First-principles data

silicon monoarsenide [P6₃/mmc] by DFT-r2SCAN → density 3.57 g/cm³, energy above the convex hull of competing phases 16 meV/atom, atomisation energy per atom 3.88 eV per atom; vs expt.: SiAs (C2/m): density = 3.76 g/cm³
GaSbTe [Pbam] by r2SCAN+D4 → density 5.60 g/cm³, energy above the convex hull of competing phases -5 meV/atom
RbSr4GdAg6(AsO4)6 [P-1] by DFT-r2SCAN → density 5.39 g/cm³, energy above the convex hull of competing phases 47 meV/atom, atomisation energy per atom 4.50 eV per atom
ZrZnGa₂₂As₂₄ [P1] by DFT-r2SCAN → density 5.25 g/cm³, energy above the convex hull of competing phases 37 meV/atom, atomisation energy per atom 3.33 eV per atom
Na₂ThOs₄Si₂P₂ [P4/nmm] by DFT-r2SCAN → density 9.83 g/cm³, energy above the convex hull of competing phases 21 meV/atom, atomisation energy per atom 5.75 eV per atom, total density of states (TDOS) at E_F 0.31 per eV per atom
gallium monosulfide [R3m] by DFT-r2SCAN → density 3.75 g/cm³, energy above the convex hull of competing phases -94 meV/atom, atomisation energy per atom 3.67 eV per atom; vs expt.: GaS (hexagonal, P63/mmc): density = 3.75 g/cm³
YLF (lithium yttrium fluoride) by r2SCAN+rVV10 → density 4.05 g/cm³, energy above the convex hull of competing phases 1 meV/atom, atomisation energy per atom 5.68 eV per atom; vs expt.: density = 3.99 g/cm³ (scheelite)
BiCuMo₃O₁₂ [P2₁/c] by DFT-r2SCAN → density 4.31 g/cm³, energy above the convex hull of competing phases 58 meV/atom, atomisation energy per atom 5.09 eV per atom
MgRu₄Ga₁₂ [Amm2] by DFT-r2SCAN → density 7.36 g/cm³, atomisation energy per atom 3.91 eV per atom, total density of states (TDOS) at E_F 0.055 per eV per atom
Rb₃Sc₇Zr₃S₁₅ [Cm] by DFT-r2SCAN → density 3.35 g/cm³, energy above the convex hull of competing phases 52 meV/atom, atomisation energy per atom 5.29 eV per atom, total density of states (TDOS) at E_F 0.25 per eV per atom
Y2FeSbO7 [Imma] by r2SCAN+U → density 5.79 g/cm³, energy above the convex hull of competing phases -2 meV/atom; vs expt.: Y2FeSbO7 (pyrochlore, Fd-3m): density = 5.811 g/cm³ (powder, calculated from X-ray cell)
PbLa₂O₄ [R3̄m] by r2SCAN+U → density 7.68 g/cm³, energy above the convex hull of competing phases 93 meV/atom
AgIn₇Ge₇O₂₄(SO₄) [P1] by DFT-r2SCAN → density 5.53 g/cm³, energy above the convex hull of competing phases 55 meV/atom, atomisation energy per atom 4.61 eV per atom
CsRh40Te8 [P4/mmm] by r2SCAN+rVV10 → density 9.26 g/cm³, energy above the convex hull of competing phases 71 meV/atom, atomisation energy per atom 5.27 eV per atom, total density of states (TDOS) at E_F 1.22 per eV per atom
CuIn₃P₂Te₂ [P4̄m2] by r2SCAN+rVV10 → density 5.46 g/cm³, energy above the convex hull of competing phases 12 meV/atom, atomisation energy per atom 3.35 eV per atom
HfTa2C2 [R-3m] by DFT-PBEsol → density 14.38 g/cm³, energy above the convex hull of competing phases -8 meV/atom, total density of states (TDOS) at E_F 0.19 per eV per atom
Sc3As2Se [Immm] by DFT-r2SCAN → density 4.92 g/cm³, energy above the convex hull of competing phases -3 meV/atom, atomisation energy per atom 5.12 eV per atom, total density of states (TDOS) at E_F 0.30 per eV per atom
Ag₂Ru₂O₇ [Fd3̄m] by DFT-r2SCAN → density 6.86 g/cm³, energy above the convex hull of competing phases -5 meV/atom, atomisation energy per atom 4.21 eV per atom, total density of states (TDOS) at E_F 0.30 per eV per atom
FePt4Cd [P4/mmm] by DFT-r2SCAN → density 17.06 g/cm³, energy above the convex hull of competing phases 64 meV/atom, atomisation energy per atom 5.01 eV per atom, total density of states (TDOS) at E_F 0.53 per eV per atom
MgZr2Ta3C6 [C2/m] by DFT-r2SCAN → density 9.63 g/cm³, energy above the convex hull of competing phases 52 meV/atom, atomisation energy per atom 7.53 eV per atom, total density of states (TDOS) at E_F 0.16 per eV per atom
BeSiB₂P₄ [I4̄] by DFT-r2SCAN → density 2.70 g/cm³, energy above the convex hull of competing phases 84 meV/atom, atomisation energy per atom 4.68 eV per atom
GdMo₅O₈ [P2₁/c] by r2SCAN+U → density 7.15 g/cm³, energy above the convex hull of competing phases 200 meV/atom
BaSrOI₂ [C2/m] by DFT-r2SCAN → density 4.78 g/cm³, energy above the convex hull of competing phases 13 meV/atom, atomisation energy per atom 4.27 eV per atom
Ta₃W₁₂MoN₂₄ [P6₃/mcm] by DFT-r2SCAN → density 11.84 g/cm³, energy above the convex hull of competing phases 27 meV/atom, atomisation energy per atom 6.70 eV per atom, total density of states (TDOS) at E_F 0.13 per eV per atom
LuGaO3 [R-3] by DFT-r2SCAN → density 8.44 g/cm³, energy above the convex hull of competing phases 121 meV/atom, atomisation energy per atom 6.02 eV per atom; vs expt.: LuGaO3 (phase not stated): density = 8.8 g/cm³
Sc2ZrN3 [Immm] by DFT-r2SCAN → density 5.33 g/cm³, energy above the convex hull of competing phases -1 meV/atom, atomisation energy per atom 6.83 eV per atom, total density of states (TDOS) at E_F 0.19 per eV per atom
K₂Ba₅Nb₈O₂₆ [Cm] by DFT-r2SCAN → density 5.44 g/cm³, energy above the convex hull of competing phases 30 meV/atom, atomisation energy per atom 6.39 eV per atom
Li2Mg5Ti3O5N3F2 [P4/mmm] by DFT-r2SCAN → density 3.97 g/cm³, energy above the convex hull of competing phases 47 meV/atom, atomisation energy per atom 5.46 eV per atom, total density of states (TDOS) at E_F 0.12 per eV per atom
Ag6Mn5FeF36 [P-1] by r2SCAN+U → density 4.50 g/cm³, energy above the convex hull of competing phases 10 meV/atom, total density of states (TDOS) at E_F 0.34 per eV per atom
TlIn₁₁Th₂(BO₃)₁₄ [R3̄] by DFT-r2SCAN → density 5.75 g/cm³, atomisation energy per atom 5.94 eV per atom
LiNi₂H₃ [I4/mmm] by DFT-r2SCAN → density 5.63 g/cm³, energy above the convex hull of competing phases 97 meV/atom, atomisation energy per atom 3.12 eV per atom, total density of states (TDOS) at E_F 0.33 per eV per atom
RbNa₂ [P6₃/mmc] by DFT-r2SCAN → density 1.36 g/cm³, energy above the convex hull of competing phases 2 meV/atom, atomisation energy per atom 0.96 eV per atom, total density of states (TDOS) at E_F 0.57 per eV per atom